Computed values

Compound, Case, Theory, Ti–Cl bond length [Å], Shortest titanium–hydroxide bond length [Å], Maximum Ti–O bond length to a hydroxide ligand [Å]
TiCl(OH)4²⁻ ion in water solution, "trigonal-bipyramidal geometry, spin doublet", B3LYP-D4/C-PCM with no outer waters, 2.632, 1.954, 1.996